Crystal, Symmetry, Theory, Weighted surface energy γ̄ (Wulff shape) [J m⁻²], Area fraction of the dominant facet family in the Wulff shape [%], Flatness of the Wulff construction, Elongation of the equilibrium morphology, Equilibrium crystal shape (ECS) sphericity Ψ, Energy of formation for a particle 5 nanometres in size [eV/atom]
P3 Rb1 Si5, No. 59, r2SCAN+rVV10, 0.68, 50, 2.02, 1.19, 0.82, -0.142
Br1 C12 Ca3 F1, No. 156, r2SCAN+rVV10, 0.96, 55, 2.5, 1, 0.77, -0.485
H2 O2 Pt1 S2 Sr2, No. 12, DFT-r2SCAN, 0.41, 35, 1.15, 2.06, 0.82, -1.620
Fe1 Mn1 O4 Y1, No. 10, DFT-r2SCAN, 0.77, 50, 1.07, 1.18, 0.84, -2.459